formula, case, method, remark, oxygen K-edge photoabsorption onset (defined by σ reaching 0.25 Mb) [eV], intensity-weighted mean energy of the O K-edge absorption (528–548 eV) [eV], "X-ray absorption peak energy E_p (O K edge, 1st of 2 peaks) [eV]", O K-edge NEXAFS peak energy (2nd peak out of 2) [eV]
a-InGaZnO₄ (cooling rate 3 K/ps), "O atom (neighbours Zn at 1.97 Å (which has 4 O), In at 2.08 Å (5 O), In at 2.17 Å (6 O)), pristine structure from quench run 1, 1 eV line broadening, absolute energy scale set by the measured peak of ZnO", r2SCAN with half a core hole, such values missed their lab check; a learned potential made the glass, 530.78, 538.37, 534.0, 539.1